Simulation summary

| Crystal | Symmetry | System | Method | Result |
|---|---|---|---|---|
| Ca2Ag3AsO6 | C2/m | electrons | HSE06 with spin–orbit coupling | Seebeck coefficient at 600 K (doping 1e+18 per cm³) -503 μV/K; Seebeck coefficient at 600 K (doping 1e+19 per cm³) -307 μV/K; Seebeck coefficient at 600 K (doping 1e+20 per cm³) -132 μV/K |
| hexagonal Sr5V3O13 | P6_3/m | - | r²SCAN | vibrational free energy (50 K) 63 meV/atom; vibrational free energy (100 K) 60 meV/atom; vibrational free energy (200 K) 48 meV/atom; vibrational free energy (298 K) 27 meV/atom; vibrational free energy (600 K) -73 meV/atom; vibrational free energy (1000 K) -262 meV/atom |